First-principles data

Within r2SCAN ΔSCF on HSE06 geometries, a Hf atom (bonded to 5 O at 2.00 to 2.19 Å and 1 N at 2.17 Å; bonded to the added N; 1.5 Å into the amorphous HfO2 from the interface) at N on O's site with added H (charge 0; 0.9 Å into the amorphous In3GaZn2O8 from the interface) in a stack of a-HfO2 on a-In3GaZn2O8 (remark: atoms' shifts narrowly missed their lab check; one small model of the interface; the frozen core made Hf's shifts 21% too large in test molecules) is found to have a core-level Hf 4f binding-energy shift (relative to the mean line inside the amorphous HfO2 without the defect) of -0.34 eV.